We ran r²SCAN+rVV10 on gadolinium-doped ZrO2 in the polar Pca2_1 phase, Gd on 12.5% of cation sites with compensating V_O on 3.12% of O sites ((001) film, 0% epitaxial strain, one Zr28Gd4O62 SQS supercell) (remark: a more distorted form of the stress-free polar phase is lower) and found that its volume per cation site is 34.94 Å³, its mean polar displacement of the anions from their fluorite sites is 0.240 Å and its mean in-plane stress (positive if tensile) is 0.0 GPa. When layered hexagonal (held flat) AlN with Gd on 25% of the cation sites (stress-free, one quasi-random Al36Gd12N48 cell) is calculated with r²SCAN+rVV10, the volume per cation site is 23.56 Å³ and the c/a ratio is 1.313.